Simulation summary

* Si5GeC4 [Imm2]: PBEsol volume 12 A^3/atom